Computed values

[DFT (PBE)] Mg3CdNi2Te6 (space group Pm): mean bond length between the Ni site and its 4 nearest neighbours = 2.589 angstrom